Within DD-PBE0 on HSE06 geometries, a Si substitutional on B in h-boron nitride (space group P6_3/mmc) (experimental lattice constants, 0 charge state, S = 1/2, approximate C_3v symmetry) is found to have a total spin-up minus spin-down population of the B atoms of 0.10 electrons, a total spin-up minus spin-down population of the N atoms of 0.32 electrons and a total spin-up minus spin-down population of the Si atoms of 0.58 electrons.
Within DD-PBE0 on HSE06 geometries, a B substitutional on C complexed with a Be substitutional on Si in 4H-silicon carbide (4H phase, S = 1/2 center at the Si h site and C k site, net charge -2 e, local symmetry close to Cs) is found to have a total spin-up minus spin-down population of the B atoms of 0.48 electrons, a total spin-up minus spin-down population of the Be atoms of 0.16 electrons, a total spin-up minus spin-down population of the C atoms of 0.25 electrons and a total spin-up minus spin-down population of the Si atoms of 0.11 electrons.
A B substitutional on Si complexed with a Ge substitutional on Si in β-silicon nitride (space group P6_3/m) (spin-1/2 center with charge 0, near-Cs symmetry) was studied in r2SCAN on HSE06 geometries, where its total spin-up minus spin-down population of the B atoms equals -0.01 electrons, its total spin-up minus spin-down population of the Ge atoms equals -0.01 electrons, its total spin-up minus spin-down population of the N atoms equals 1.02 electrons and its total spin-up minus spin-down population of the Si atoms equals 0.00 electrons.
Within PBEsol on HSE06 geometries, a substitutional B dopant complexed with a substitutional B dopant in cubic diamond (carbon) (-1 charge state, S = 1/2, near-D3d symmetry) is found to have a total spin-up minus spin-down population of the B atoms of 0.54 electrons and a total spin-up minus spin-down population of the C atoms of 0.46 electrons.